Simulation summary

r2SCAN molecular dynamics predicts that the recoil ejection of NH from the surface of initially bare β-Si3N4(10-10), then modified (added HF: 0.8 per nm²) (kick along the outward normal to the group NH as a whole, which has 2 N-Si bonds to the surface and whose N lies 2.06 Å below the highest atom, 1.32 nm² cell at 0 K, one trajectory after a recoil of 9.198 eV) has a m(NH) within the atomic spheres at t = 91.62 fs of 1.27 μB.